Calculations on VWN2 (space group Pmm2) (at 10 GPa) with DFT (PBE) yield a density of states within about 0.2 eV of the Fermi level of 0.457 states/eV per atom and a mean Fermi velocity of 4.147 10⁵ m/s.